Relaxed structures from a DFT study of Ge on Si's site next to N on O's site in SiO2 (P3221)

They can include metastable forms and reference structures, such as a clean host or a free molecule. Learned potentials proposed many of the starting structures, and made any amorphous part.

A periodic cell (GeNO95Si47, charge +1, net moment 2 μB), relaxed in HSE06:
144
Lattice="-12.4556 4.3147 0 -2.4911 -12.9442 0 7.4733 4.3147 10.9336" pbc="T T T"
Si -8.611 -6.381 0.004
Si -3.713 -6.297 0.022
Si -11.154 -2.074 0.008
Si -1.203 -2.057 0.01
Si -6.182 -2.045 -0.001
Si -8.658 2.242 0.011
Ge -13.554 -6.537 0.115
O -2.24 -6.133 0.64
O -4.694 -10.443 0.666
O -7.187 -6.088 0.695
O -12.035 -6.04 0.695
O -9.745 -1.8 0.729
O -4.752 -1.814 0.705
O -12.23 2.534 0.7
O -7.229 2.49 0.707
O -12.237 -2.565 1.103
O -7.247 -2.52 1.112
O -2.264 -2.52 1.134
O -9.739 1.797 1.122
O -4.714 1.83 1.133
O -9.625 -6.898 1.157
O -4.72 -6.788 1.169
O -2.249 -11.216 1.309
Si -1.203 -6.59 1.799
Si -8.658 -2.25 1.834
Si -3.698 -2.278 1.833
Si -11.17 2.05 1.816
Si -6.152 2.06 1.828
Si -3.74 -10.896 1.884
Si -11.036 -6.611 1.863
Si -6.166 -6.555 1.851
O -11.675 -7.955 2.469
O -1.717 -7.975 2.453
O -6.646 -7.935 2.522
O -9.133 -3.614 2.549
O -4.179 -3.65 2.531
O 0.787 -3.63 2.507
O -6.616 0.695 2.544
O -1.768 0.692 2.55
O -1.081 -5.44 2.917
O -8.51 -1.087 2.942
O 1.407 -1.106 2.932
O -6.044 3.229 2.934
O -3.618 -9.714 2.966
O -10.925 -5.489 3
O -6.063 -5.416 2.985
O -3.589 -1.138 2.971
Si -7.587 -8.623 3.64
Si -2.63 -8.621 3.627
Si -0.139 -4.334 3.625
Si -7.571 0.013 3.65
Si -10.113 4.321 3.619
Si -10.04 -4.323 3.674
Si -5.113 -4.31 3.671
Si -2.661 -0.034 3.681
O -8.521 -7.511 4.339
O -3.52 -7.473 4.306
O -11.046 -3.257 4.338
O -8.51 1.125 4.345
O 1.421 1.126 4.311
O -6.045 -3.192 4.363
O -1.069 -3.241 4.353
O -3.59 1.062 4.406
O -1.689 -9.312 4.736
O 0.807 -5.04 4.724
O -9.175 3.646 4.739
O -9.094 -4.973 4.807
O -4.19 -4.99 4.806
O -6.655 -0.673 4.789
O -1.678 -0.716 4.76
O -4.163 3.613 4.752
Si 1.277 -6.401 5.437
Si -8.658 2.297 5.439
Si 1.291 2.268 5.446
Si -8.648 -6.371 5.474
Si -3.675 -6.366 5.466
Si -1.176 -2.074 5.462
Si -6.161 -2.039 5.48
Si -3.684 2.259 5.48
O -9.736 -1.835 6.12
O 0.263 -1.814 6.142
O 2.717 2.526 6.147
O -7.228 2.621 6.116
O -7.224 -6.146 6.187
O -2.263 -6.096 6.189
O -4.736 -1.796 6.191
O -2.262 2.508 6.185
O -4.736 -6.914 6.552
O 0.227 -6.845 6.573
O -7.227 -2.482 6.618
O -2.229 -2.516 6.603
O 2.773 -2.493 6.599
O -4.758 1.833 6.612
O 0.229 1.793 6.563
O -7.246 6.11 6.569
Si -8.689 -2.287 7.246
Si -6.191 2.15 7.244
Si -6.148 -6.647 7.272
Si -1.188 -6.569 7.294
Si -3.658 -2.266 7.294
Si 1.323 -2.247 7.276
Si -1.184 2.047 7.295
Si 3.784 2.066 7.266
O -6.769 0.769 7.901
O -1.676 -7.927 8.004
O 3.316 -7.931 8.012
O -4.134 -3.643 7.986
O 0.865 -3.621 7.982
O -1.663 0.68 8.008
O 3.297 0.706 7.981
O -4.166 4.95 7.989
O -5.971 -5.501 8.393
O -1.022 -5.41 8.404
O 3.821 -5.389 8.356
O -3.549 -1.118 8.428
O 1.436 -1.093 8.399
O -6.085 3.224 8.431
O -1.041 3.2 8.413
O 3.918 3.225 8.381
Si -7.818 0.161 8.917
Si 2.36 -8.636 9.112
Si -5.051 -4.386 9.073
Si -0.076 -4.311 9.099
Si -2.595 -0.015 9.125
Si 2.35 0.035 9.097
Si -5.109 4.308 9.128
Si -0.119 4.318 9.117
O -6.087 -3.307 9.733
O 1.427 -7.528 9.814
O -1.007 -3.205 9.807
O 3.804 -3.149 9.803
O -3.548 1.082 9.824
O 1.405 1.135 9.789
O -6.036 5.421 9.825
O -1.074 5.417 9.811
N -6.766 -0.698 10.119
O -4.144 -5.002 10.25
O 0.868 -4.998 10.215
O 3.284 -0.631 10.243
O -4.186 3.599 10.241
O 0.815 3.647 10.249
O 5.78 3.617 10.232
O -1.681 -0.713 10.257
Si 1.322 -6.368 10.927

A periodic cell (GeNO95Si47, net moment 1 μB), relaxed in HSE06:
144
Lattice="-12.4556 4.3147 0 -2.4911 -12.9442 0 7.4733 4.3147 10.9336" pbc="T T T"
Si -6.148 -10.686 -0.001
Si -8.633 -6.378 0.019
Ge -13.635 -6.297 0.003
Si -11.15 -2.07 0.003
Si -8.665 2.256 0.009
O -4.717 -10.437 0.699
O -7.203 -6.095 0.702
O -2.253 -6.117 0.672
O -12.077 -5.988 0.691
O -9.73 -1.797 0.711
O -4.75 -1.816 0.703
O -12.218 2.522 0.695
O -7.237 2.517 0.701
O -4.728 -6.828 1.127
O -12.217 -2.526 1.119
O -7.24 -2.526 1.112
O -2.257 -2.52 1.11
O -9.731 1.787 1.124
O -4.733 1.816 1.116
O -9.664 -6.851 1.169
O -2.23 -11.181 1.259
Si -11.1 -6.557 1.841
Si -6.152 -6.567 1.831
Si -1.197 -6.585 1.8
Si -8.658 -2.255 1.825
Si -3.681 -2.269 1.822
Si -11.16 2.053 1.819
Si -6.161 2.065 1.816
Si -3.694 -10.884 1.864
O -1.672 -7.961 2.492
O -11.675 -7.919 2.483
O -6.646 -7.931 2.53
O -9.139 -3.616 2.538
O -4.152 -3.631 2.544
O 0.8 -3.625 2.517
O -6.64 0.7 2.522
O -1.718 0.706 2.559
O -1.07 -5.431 2.924
O -8.515 -1.093 2.935
O -3.564 -1.112 2.939
O 1.424 -1.102 2.932
O -6.037 3.224 2.93
O -3.593 -9.709 2.964
O -10.963 -5.45 3.006
O -6.027 -5.417 2.955
Si -7.584 -8.627 3.642
Si -2.606 -8.623 3.629
Si -0.127 -4.331 3.633
Si -7.577 0.011 3.639
Si -10.095 4.328 3.619
Si -10.041 -4.315 3.676
Si -5.098 -4.31 3.663
Si -2.639 -0.013 3.665
O -3.505 -7.479 4.308
O -8.516 1.114 4.341
O 1.427 1.105 4.344
O -8.522 -7.528 4.351
O -10.984 -3.224 4.386
O -6.039 -3.201 4.353
O -1.058 -3.231 4.353
O -3.581 1.072 4.39
O 0.816 -5.024 4.741
O -9.143 3.638 4.723
O -1.678 -9.319 4.75
O -9.08 -4.989 4.782
O -4.185 -4.996 4.804
O -6.639 -0.678 4.756
O -1.69 -0.713 4.764
O -4.161 3.611 4.754
Si -8.662 2.282 5.444
Si -8.645 -6.376 5.474
Si -3.673 -6.374 5.464
Si 1.309 -6.366 5.481
Si -1.189 -2.071 5.466
Si -6.175 -2.044 5.469
Si -3.695 2.252 5.483
Si 1.294 2.261 5.46
O -7.221 -6.147 6.187
O -2.27 -6.096 6.201
O -9.742 -1.754 6.209
O -4.751 -1.798 6.184
O 0.229 -1.793 6.174
O -2.272 2.507 6.191
O 2.716 2.52 6.171
O -7.243 2.569 6.151
O -4.74 -6.933 6.537
O 0.226 -6.83 6.582
O -7.254 -2.488 6.579
O -2.255 -2.536 6.585
O 2.725 -2.495 6.56
O -4.769 1.816 6.603
O 0.224 1.798 6.574
O -7.243 6.119 6.574
Si -6.148 -6.671 7.267
Si -1.188 -6.566 7.301
Si -3.675 -2.265 7.287
Si -8.665 -2.24 7.312
Si 1.308 -2.246 7.285
Si -6.205 2.071 7.28
Si -1.192 2.051 7.298
Si 3.79 2.062 7.283
O -6.726 0.697 7.936
O -1.671 -7.931 8.006
O 3.296 -7.933 7.981
O -4.155 -3.64 7.987
O 0.829 -3.612 7.991
O -1.663 0.683 8.008
O 3.314 0.697 7.994
O -4.178 4.917 7.956
O -5.95 -5.557 8.409
O -1.039 -5.412 8.418
O -3.539 -1.119 8.414
O 1.445 -1.094 8.406
O -6.084 3.189 8.437
O -1.048 3.21 8.413
O 3.922 3.216 8.402
O 3.919 -5.424 8.458
Si 2.376 -8.631 9.104
Si -5.086 -4.38 9.073
Si -0.092 -4.312 9.115
Si -2.598 -0.016 9.123
Si 2.366 0.023 9.112
Si -7.646 0.068 9.103
Si -5.112 4.282 9.11
Si -0.119 4.32 9.118
N -6.21 -3.197 9.606
O 3.847 -3.12 9.739
O 1.442 -7.536 9.825
O -1.03 -3.221 9.837
O -3.537 1.088 9.822
O 1.413 1.135 9.783
O -6.022 5.413 9.807
O -1.064 5.428 9.81
O 0.857 -5.006 10.218
O -1.669 -0.712 10.242
O -4.169 3.603 10.226
O 5.808 3.613 10.212
O -4.18 -4.996 10.258
O 3.28 -0.633 10.27
O -6.701 -0.466 10.299
O 0.809 3.642 10.25
Si 3.777 -2.021 10.921
Si 1.295 2.264 10.93
Si 6.286 2.251 10.925

A periodic cell (GeNO95Si47, charge -1), relaxed in HSE06:
144
Lattice="-12.4556 4.3147 0 -2.4911 -12.9442 0 7.4733 4.3147 10.9336" pbc="T T T"
Si -6.116 -10.667 0.013
Si -8.617 -6.385 0.028
Si -11.176 -2.094 0.005
Si -6.182 -2.052 0.002
Si -1.201 -2.05 0.02
Ge -13.653 -6.37 0.089
O -11.963 -6.082 0.54
O -4.706 -10.41 0.71
O -7.167 -6.097 0.673
O -2.246 -6.109 0.674
O -9.756 -1.801 0.714
O -4.765 -1.81 0.724
O -12.226 2.502 0.706
O -7.241 2.533 0.696
O -4.71 -6.829 1.145
O -12.232 -2.56 1.128
O -7.26 -2.522 1.103
O -2.269 -2.489 1.149
O -9.729 1.8 1.107
O -4.74 1.821 1.095
O -9.594 -6.859 1.218
N -2.121 -11.274 1.398
Si -11.089 -6.571 1.785
Si -6.146 -6.577 1.826
Si -1.211 -6.603 1.812
Si -8.675 -2.251 1.821
Si -11.152 2.057 1.818
Si -6.161 2.068 1.801
Si -3.634 -10.908 1.863
Si -3.701 -2.268 1.85
O -11.642 -7.917 2.485
O -6.66 -7.934 2.52
O -1.733 -7.949 2.513
O -4.166 -3.656 2.527
O -9.141 -3.611 2.539
O -11.626 0.676 2.508
O -6.645 0.699 2.503
O -1.858 0.733 2.546
O -10.998 -5.43 2.938
O -1.055 -5.434 2.92
O -8.522 -1.087 2.926
O 1.44 -1.123 2.947
O -6.035 3.211 2.932
O -3.691 -9.715 3.008
O -6.04 -5.432 2.959
O -3.617 -1.148 3.003
Si -2.665 -8.659 3.631
Si -7.579 -8.642 3.641
Si -10.069 -4.331 3.645
Si -0.109 -4.334 3.619
Si -7.571 0.009 3.629
Si -10.092 4.341 3.597
Si -5.102 -4.327 3.658
Si -2.682 -0.012 3.676
O -6.038 -3.212 4.344
O -1.035 -3.224 4.328
O -8.503 1.108 4.344
O -8.514 -7.553 4.371
O -3.534 -7.507 4.36
O -10.999 -3.236 4.373
O 1.445 1.08 4.386
O -3.637 1.019 4.466
O -1.698 -9.335 4.743
O -9.115 -5.021 4.748
O 0.826 -5.029 4.736
O -6.633 -0.692 4.737
O -1.682 -0.707 4.743
O -9.127 3.64 4.697
O -4.148 3.595 4.743
O -4.185 -5.008 4.796
Si -1.184 -2.064 5.44
Si -8.656 2.294 5.429
Si -8.658 -6.385 5.47
Si -3.689 -6.379 5.487
Si 1.305 -6.38 5.47
Si -6.168 -2.054 5.462
Si -3.7 2.246 5.502
Si 1.288 2.26 5.461
O -7.24 2.587 6.138
O -7.243 -6.129 6.192
O -2.28 -6.094 6.213
O -9.746 -1.78 6.202
O -4.751 -1.813 6.184
O 0.231 -1.791 6.16
O -2.27 2.496 6.2
O 2.704 2.545 6.183
O -2.249 -2.546 6.546
O 2.728 -2.481 6.547
O -4.762 -6.885 6.582
O 0.217 -6.835 6.568
O -7.258 -2.503 6.558
O 0.228 1.8 6.592
O -4.766 1.866 6.647
O -7.257 6.123 6.575
Si -6.174 -6.602 7.304
Si -1.189 -6.563 7.301
Si -3.661 -2.293 7.277
Si -8.66 -2.247 7.305
Si 1.31 -2.24 7.27
Si -1.19 2.05 7.309
Si -6.221 2.098 7.289
Si 3.78 2.08 7.288
O -4.103 -3.686 7.949
O -6.744 0.725 7.927
O -1.664 -7.929 8.01
O 3.315 -7.94 7.987
O 0.835 -3.603 7.986
O -1.65 0.689 8.037
O 3.31 0.714 8.004
O -4.197 4.989 8.015
O -6.005 -5.45 8.406
O -1.02 -5.411 8.414
O 3.932 -5.424 8.434
O -3.502 -1.134 8.386
O 1.441 -1.083 8.387
O -6.116 3.233 8.432
O -1.053 3.222 8.413
O 3.921 3.235 8.402
Si 2.381 -8.618 9.114
Si -5.093 -4.297 9.08
Si -0.079 -4.308 9.116
Si -7.6 0.029 9.115
Si -2.597 -0.034 9.131
Si 2.371 0.014 9.112
Si -5.138 4.303 9.133
Si -0.119 4.327 9.118
O -6.042 -3.151 9.636
O 1.452 -7.512 9.819
O -1.025 -3.219 9.833
O 3.877 -3.173 9.774
O -3.542 1.071 9.824
O 1.425 1.12 9.805
O -1.057 5.437 9.81
O -6.062 5.404 9.854
O -4.178 -4.982 10.232
O 0.867 -4.993 10.22
O 3.285 -0.673 10.248
O -6.609 -0.535 10.225
O -4.202 3.578 10.228
O 0.811 3.634 10.242
O 5.793 3.609 10.221
O -1.667 -0.719 10.257
Si 3.791 -2.05 10.923
Si -1.196 6.599 10.926

A periodic cell (GeNO95Si47, charge +1, net moment 2 μB), relaxed in DD-r2SCAN (41.7% exact exchange):
144
Lattice="-12.2604 4.2471 0 -2.4521 -12.7414 0 7.3562 4.2471 10.7833" pbc="T T T"
Si -8.463 -6.259 0.006
Si -3.646 -6.174 0.017
Si -10.967 -2.021 0.006
Si -1.166 -1.997 0.009
Si -8.507 2.237 0.01
Ge -13.326 -6.418 0.116
O -4.572 -10.275 0.628
O -2.163 -6.047 0.588
O -11.806 -5.956 0.667
O -7.028 -5.991 0.65
O -9.543 -1.774 0.677
O -4.629 -1.775 0.658
O -11.986 2.5 0.655
O -7.068 2.467 0.657
O -12.001 -2.521 1.126
O -7.082 -2.481 1.133
O -9.535 1.768 1.144
O -9.428 -6.791 1.177
O -4.6 -6.684 1.184
O -2.18 -2.476 1.153
O -4.594 1.802 1.152
O -2.173 -11.049 1.32
Si -10.847 -6.532 1.845
Si -6.054 -6.473 1.825
Si -1.175 -6.505 1.773
Si -3.625 -2.26 1.806
Si -8.507 -2.239 1.807
Si -10.977 1.998 1.792
Si -6.043 2.011 1.8
Si -3.666 -10.753 1.859
O -11.504 -7.87 2.412
O -1.711 -7.887 2.385
O 0.756 -3.613 2.434
O -6.559 -7.85 2.454
O -9.008 -3.602 2.475
O -4.132 -3.63 2.456
O -6.54 0.648 2.466
O -1.76 0.636 2.477
O -1.097 -5.383 2.905
O -8.403 -1.109 2.937
O 1.365 -1.126 2.93
O -5.971 3.142 2.93
O -3.579 -9.604 2.961
O -10.777 -5.441 2.998
O -5.989 -5.368 2.976
O -3.558 -1.159 2.969
Si -7.493 -8.484 3.592
Si -2.613 -8.486 3.578
Si -9.907 -4.253 3.623
Si -0.165 -4.261 3.572
Si -5.053 -4.242 3.617
Si -7.478 0.014 3.596
Si -2.647 -0.03 3.632
Si -9.978 4.254 3.575
O -8.414 -7.349 4.24
O -3.492 -7.322 4.214
O -10.899 -3.164 4.236
O 1.375 1.147 4.223
O -5.969 -3.105 4.267
O -1.076 -3.14 4.251
O -8.403 1.144 4.251
O -3.56 1.093 4.301
O -1.677 -9.123 4.707
O 0.763 -4.919 4.696
O -1.677 -0.656 4.739
O -9.054 3.629 4.718
O -4.121 3.606 4.73
O -4.135 -4.873 4.768
O -8.973 -4.849 4.778
O -6.565 -0.62 4.751
Si 1.271 -6.277 5.359
Si -8.496 -6.245 5.398
Si -3.598 -6.243 5.39
Si -6.048 -1.982 5.401
Si -1.144 -2.014 5.388
Si -3.614 2.25 5.405
Si -8.508 2.282 5.368
Si 1.287 2.257 5.375
O -9.534 -1.801 5.988
O 0.306 -1.778 6.023
O 2.725 2.491 6.029
O -7.067 2.581 5.997
O -7.058 -6.046 6.057
O -2.17 -5.999 6.06
O -4.612 -1.762 6.067
O -2.179 2.472 6.063
O -4.607 -6.796 6.504
O 0.28 -6.74 6.523
O -2.144 -2.482 6.547
O 2.777 -2.457 6.548
O 0.274 1.769 6.514
O -7.08 6.016 6.519
O -7.068 -2.438 6.558
O -4.637 1.801 6.558
Si -8.539 -2.265 7.14
Si -6.079 2.095 7.146
Si -6.036 -6.56 7.171
Si -1.15 -6.489 7.192
Si -3.585 -2.256 7.192
Si 1.316 -2.229 7.178
Si -1.153 1.996 7.197
Si 3.743 2.014 7.169
O -4.09 -3.633 7.831
O 0.829 -3.601 7.838
O -6.681 0.723 7.76
O 3.23 0.655 7.835
O -4.121 4.835 7.84
O -1.67 -7.845 7.853
O 3.244 -7.843 7.86
O -1.659 0.632 7.865
O -5.913 -5.449 8.317
O -1.027 -5.366 8.327
O 3.733 -5.333 8.265
O -3.513 -1.146 8.349
O 1.392 -1.109 8.321
O -6.014 3.14 8.347
O -1.054 3.117 8.336
O 3.836 3.135 8.308
Si 4.526 -4.081 8.781
Si -5.003 -4.314 8.946
Si 2.303 -8.495 8.985
Si -0.099 -4.243 8.976
Si -2.579 -0.018 9.001
Si 2.291 0.04 8.973
Si -5.052 4.244 9
Si -0.142 4.254 8.99
O 1.387 -7.366 9.644
O -6.004 -3.201 9.562
O -1.018 -3.117 9.638
O 3.705 -3.05 9.624
O 1.362 1.164 9.616
O -1.077 5.38 9.638
O -3.524 1.095 9.656
O -5.962 5.378 9.653
N -6.679 -0.64 10.023
O -4.109 -4.878 10.143
O 0.839 -4.874 10.112
O 3.212 -0.572 10.142
O -4.138 3.582 10.132
O 0.779 3.635 10.145
O 5.678 3.608 10.126
O -1.672 -0.661 10.153
Si 1.318 -6.242 10.779
Si 1.287 2.262 10.782

A periodic cell (GeNO95Si47, net moment 1 μB), relaxed in DD-r2SCAN (41.7% exact exchange):
144
Lattice="-12.2604 4.2471 0 -2.4521 -12.7414 0 7.3562 4.2471 10.7833" pbc="T T T"
Si -6.039 -10.497 0.001
Si -8.489 -6.258 0.017
Ge -13.409 -6.173 0.008
Si -10.968 -2.022 0.001
Si -8.515 2.238 0.004
O -2.177 -6.018 0.633
O -11.98 2.478 0.647
O -4.599 -10.274 0.658
O -7.048 -6.001 0.656
O -11.848 -5.896 0.655
O -9.535 -1.776 0.662
O -4.628 -1.788 0.655
O -7.076 2.479 0.651
O -4.611 -6.727 1.145
O -11.986 -2.496 1.139
O -7.08 -2.487 1.134
O -2.174 -2.49 1.129
O -9.53 1.757 1.144
O -4.613 1.78 1.139
O -9.471 -6.747 1.184
O -2.152 -10.99 1.277
Si -3.624 -10.737 1.842
Si -10.915 -6.478 1.817
Si -6.047 -6.49 1.804
Si -1.169 -6.508 1.777
Si -3.61 -2.261 1.795
Si -8.512 -2.247 1.799
Si -10.971 1.996 1.794
Si -6.054 2.006 1.789
O -1.674 -7.88 2.425
O -11.51 -7.836 2.414
O 0.769 -3.611 2.448
O -6.564 0.642 2.444
O -6.567 -7.853 2.455
O -9.015 -3.608 2.465
O -4.11 -3.62 2.471
O -1.705 0.646 2.484
O -1.075 -5.388 2.922
O -8.413 -1.12 2.932
O -3.53 -1.139 2.934
O 1.377 -1.123 2.925
O -5.97 3.128 2.928
O -3.568 -9.599 2.967
O -10.817 -5.405 3.001
O -5.96 -5.377 2.951
Si -7.496 -8.495 3.59
Si -2.597 -8.49 3.583
Si -0.152 -4.264 3.584
Si -9.91 -4.25 3.625
Si -5.045 -4.247 3.611
Si -7.489 0.007 3.586
Si -2.622 -0.015 3.613
Si -9.963 4.261 3.568
O -8.42 -7.371 4.25
O -3.483 -7.326 4.214
O -8.411 1.134 4.241
O 1.378 1.129 4.246
O -10.839 -3.132 4.282
O -5.971 -3.116 4.255
O -1.07 -3.139 4.252
O -3.549 1.099 4.282
O -1.678 -9.132 4.727
O 0.777 -4.902 4.72
O -1.69 -0.661 4.742
O -6.559 -0.628 4.723
O -9.025 3.622 4.696
O -4.123 3.598 4.728
O -8.964 -4.871 4.756
O -4.141 -4.88 4.773
Si -8.498 -6.257 5.397
Si -3.601 -6.252 5.389
Si 1.303 -6.245 5.405
Si -6.064 -1.991 5.391
Si -1.161 -2.019 5.392
Si -3.626 2.238 5.404
Si 1.285 2.247 5.387
Si -8.515 2.267 5.367
O 0.272 -1.768 6.05
O -7.082 2.526 6.026
O -7.059 -6.06 6.058
O -2.18 -6 6.071
O -4.626 -1.767 6.054
O -9.537 -1.729 6.082
O -2.191 2.467 6.065
O 2.719 2.482 6.051
O -4.611 -6.821 6.493
O 0.275 -6.73 6.532
O -7.088 -2.451 6.528
O -2.172 -2.505 6.534
O 2.729 -2.46 6.508
O -4.648 1.776 6.545
O 0.266 1.762 6.522
O -7.082 6.016 6.523
Si -6.039 -6.593 7.167
Si -1.155 -6.49 7.199
Si -3.607 -2.26 7.185
Si -8.513 -2.228 7.212
Si 1.3 -2.237 7.184
Si -6.094 2.014 7.176
Si -1.163 1.99 7.196
Si 3.743 2.005 7.184
O 3.227 -7.849 7.837
O -4.124 -3.63 7.831
O 0.794 -3.601 7.844
O -6.643 0.647 7.79
O 3.238 0.643 7.848
O -4.131 4.794 7.811
O -1.671 -7.853 7.853
O -1.667 0.624 7.857
O -5.897 -5.51 8.332
O -1.048 -5.373 8.34
O -3.515 -1.151 8.337
O 1.394 -1.119 8.326
O -1.06 3.112 8.334
O 3.838 3.125 8.323
O 3.829 -5.371 8.372
O -6.012 3.099 8.35
Si -5.038 -4.32 8.946
Si 2.315 -8.496 8.98
Si -0.118 -4.248 8.99
Si -2.589 -0.022 8.996
Si 2.302 0.017 8.986
Si -7.551 0.065 8.975
Si -5.057 4.212 8.982
Si -0.143 4.245 8.99
N -6.138 -3.126 9.47
O 3.767 -3.04 9.578
O -3.514 1.103 9.648
O 1.366 1.147 9.618
O -5.953 5.365 9.63
O -1.072 5.371 9.641
O 1.395 -7.377 9.652
O -1.043 -3.133 9.662
O -4.133 -4.888 10.138
O 0.82 -4.887 10.119
O -1.666 -0.66 10.136
O -4.13 3.583 10.123
O 0.78 3.619 10.138
O 5.695 3.596 10.112
O 3.209 -0.59 10.159
O -6.61 -0.429 10.174
Si 3.73 -1.972 10.773
Si 1.289 2.247 10.779
Si 6.201 2.234 10.773

A periodic cell (GeNO95Si47, charge -1), relaxed in DD-r2SCAN (41.7% exact exchange):
144
Lattice="-12.2604 4.2471 0 -2.4521 -12.7414 0 7.3562 4.2471 10.7833" pbc="T T T"
Si -6.007 -10.482 0.015
Si -8.473 -6.266 0.025
Si -10.99 -2.044 0.005
Si -6.067 -1.996 0
Si -1.165 -1.998 0.02
Ge -13.419 -6.251 0.086
O -11.743 -5.983 0.518
O -7.014 -6.007 0.628
O -2.168 -6.007 0.633
O -7.078 2.505 0.648
O -4.588 -10.25 0.672
O -9.557 -1.778 0.667
O -4.639 -1.773 0.676
O -11.981 2.452 0.656
O -11.999 -2.524 1.15
O -7.094 -2.482 1.126
O -9.522 1.769 1.132
O -4.621 1.787 1.12
O -9.408 -6.749 1.229
O -4.594 -6.73 1.155
O -2.184 -2.452 1.17
N -2.045 -11.105 1.395
Si -3.561 -10.772 1.836
Si -10.904 -6.489 1.767
Si -6.037 -6.502 1.796
Si -1.182 -6.519 1.79
Si -3.627 -2.253 1.823
Si -8.523 -2.243 1.795
Si -10.958 2 1.795
Si -6.054 2.015 1.777
O -6.574 -7.856 2.447
O -1.734 -7.858 2.45
O -11.466 -7.836 2.425
O -11.453 0.623 2.445
O -6.571 0.648 2.427
O -9.012 -3.605 2.464
O -4.12 -3.639 2.452
O -1.836 0.663 2.466
O -10.851 -5.381 2.936
O -5.967 -5.39 2.946
O -1.062 -5.382 2.917
O -8.415 -1.115 2.925
O 1.397 -1.141 2.939
O -5.964 3.119 2.932
O -3.649 -9.616 2.998
O -3.583 -1.169 2.997
Si -9.957 4.273 3.549
Si -7.488 -8.502 3.59
Si -2.652 -8.529 3.584
Si -9.936 -4.259 3.596
Si -5.044 -4.264 3.601
Si -0.133 -4.261 3.572
Si -7.48 0.005 3.578
Si -2.666 -0.011 3.622
O -5.966 -3.13 4.244
O -1.046 -3.122 4.221
O -8.399 1.122 4.25
O -8.41 -7.385 4.264
O -3.52 -7.367 4.268
O -10.848 -3.131 4.265
O -3.605 1.062 4.346
O 1.398 1.097 4.301
O -1.692 -9.149 4.715
O -9.001 -4.894 4.73
O 0.78 -4.901 4.722
O -6.544 -0.643 4.702
O -1.69 -0.649 4.728
O -9.004 3.62 4.672
O -4.11 3.594 4.725
O -4.134 -4.896 4.756
Si -8.509 -6.259 5.395
Si -3.617 -6.261 5.409
Si 1.3 -6.253 5.396
Si -6.054 -2.004 5.381
Si -1.153 -2.006 5.365
Si -3.627 2.239 5.422
Si 1.285 2.248 5.393
Si -8.507 2.274 5.357
O 0.276 -1.76 6.035
O -7.075 2.534 6.018
O -7.077 -6.033 6.063
O -2.187 -6.005 6.075
O -4.624 -1.789 6.055
O -9.542 -1.746 6.078
O -2.185 2.459 6.071
O 2.716 2.513 6.062
O -4.633 -6.767 6.539
O 0.27 -6.738 6.52
O -7.093 -2.47 6.501
O -2.16 -2.517 6.495
O 2.733 -2.446 6.5
O 0.276 1.779 6.549
O -7.09 6.021 6.526
O -4.639 1.827 6.589
Si -6.064 -6.516 7.205
Si -1.154 -6.489 7.196
Si -3.588 -2.287 7.174
Si -8.506 -2.234 7.204
Si 1.301 -2.228 7.171
Si -6.102 2.036 7.187
Si -1.16 1.997 7.209
Si 3.738 2.023 7.189
O 3.242 -7.854 7.841
O -4.061 -3.675 7.801
O 0.796 -3.589 7.84
O -6.643 0.666 7.786
O -1.664 -7.851 7.856
O -1.65 0.637 7.885
O 3.235 0.658 7.851
O -4.149 4.874 7.871
O -5.949 -5.394 8.329
O -1.031 -5.372 8.333
O -3.471 -1.163 8.305
O 1.389 -1.106 8.31
O -6.039 3.14 8.345
O -1.071 3.133 8.338
O 3.84 3.139 8.33
O 3.855 -5.378 8.353
Si 2.323 -8.484 8.99
Si -5.04 -4.229 8.953
Si -0.107 -4.245 8.991
Si -7.496 0.026 8.99
Si -2.583 -0.038 9.003
Si 2.308 0.012 8.985
Si -5.082 4.234 9.006
Si -0.145 4.258 8.991
O -5.956 -3.055 9.469
O 3.803 -3.088 9.603
O 1.383 1.14 9.636
O -1.061 5.393 9.639
O 1.408 -7.358 9.651
O -1.04 -3.137 9.663
O -3.515 1.084 9.654
O -5.995 5.356 9.679
O -4.138 -4.864 10.125
O 0.832 -4.878 10.117
O -1.655 -0.668 10.146
O 3.217 -0.626 10.137
O -6.524 -0.492 10.122
O -4.157 3.559 10.124
O 0.778 3.617 10.133
O 5.691 3.596 10.118
Si 3.746 -1.998 10.77
Si -1.161 6.521 10.776
